First-principles data

Task: estimate the r2SCANh+SOC result for cadmium metastannate in C2/m.
Answer: theoretical band gap 2.2 eV
Measurements on CdSnO3 (perovskite) find a band gap of 3.0 eV.